DFT results

When NiO2F (C2221) is calculated with PBEsol, the average volume per atom is 9.4 Å3/atom.
We ran PET-OMAD-S (machine-learned potential) on ordered Al₀.₂Ga₀.₈Sb₀.₄As₀.₆ (Cm) and found that its average volume per atom is 24.9 Å3/atom.
We ran r2SCAN on TaV5C3 (R3) and found that its average volume per atom is 11.3 Å3/atom.
We ran r2SCAN on MgYIr₂Ga₂ (P3̄m1) and found that its average volume per atom is 17.6 Å3/atom.